Crystal  Symmetry  Functional  Remark  ΔE relative to the Fmm2 configuration [meV per atom]
monoclinic ordered In0.5Ga0.5Te0.75S0.25  Cm  HSE12s  doubtful: it includes the strain energy of another functional's geometry  1.208
Ag2HgSnS2Se2  C2  DFT (LDA)  doubtful: it includes the strain energy of another functional's geometry  0.213